Calculated properties

compound & symmetry & method & result \\
\hline
Ca2YAu & P4mm & r²SCAN & mean atomic volume 31.9 Å^3/atom \\
monoclinic KSrHgI$_5$ & C2/c, #15 & r2SCAN+rVV10 & avg. Bader charge (K) 0.86 e; avg. Bader charge (Sr) 1.54 e; avg. Bader charge (Hg) 0.47 e; avg. Bader charge (I) -0.57 e \\
triclinic C$_{17}$H$_{12}$Cl$_2$FeO & P-1, #2 & r²SCAN & r2SCAN band gap without spin-orbit coupling 1.95 eV \\
monoclinic Ga$_2$Te$_5$ (digallium pentatelluride) & C2/m, #12 & r2SCAN+rVV10 & V$_{zz}$(Ga) -4.33 ×10²¹ V/m²; gallium electric field gradient (EFG) asymmetry parameter 0.24; Ga quadrupolar coupling constant C$_Q$ (absolute value) 17.9 MHz; maximum gallium nuclear quadrupole resonance (NQR) frequency 9.03 MHz \\